optB88-vdW//rev-vdW-DF2 predicts that the reaction Co(CH2CHCH2)(CO)* → Co(CO)* + CH2CHCH2* on Si-terminated CoSi2(111) (remark: this method puts whole depositions too far uphill) has a ΔEr (each adsorbed species calculated separately) of -0.28 eV.